{"compound": "low-density a-InGaZnO4 (ρ = 4.75 g/cm³)", "system": "O atom (bonded to 2 In and 1 Ga; 2.07 Å from the defect) at an O vacancy (charge +2; the missing O was bonded to 2 In and 1 Ga; nearest metals In at 1.9 Å, In at 2.5 Å, Ga at 2.7 Å, Ga at 3.4 Å and In at 3.8 Å)", "method": "r2SCAN", "remark": "not checked against measurements; a learned potential made the glass; without the cell's charged background, about 0.2 eV higher per unit of positive charge; with the core hole its sign may differ", "initial-state O 1s core-level binding energy shift relative to the O average in the defect-free film [eV]": 0.64, "O 1s binding energy shift without final-state effects, relative to the same atom in the absence of the defect [eV]": 0.57}